Computed values

crystal; functional; remark; work of interfacial separation per unit area [J/m2]; work of adhesion (capped at twice the metal surface energy) [J/m2]; contact angle (CA) [degrees]
Pd(111)/PbWO4(001); r2SCAN+rVV10; this method failed a lab check: a work of adhesion's change between two substrates; 0.880; 0.876; 122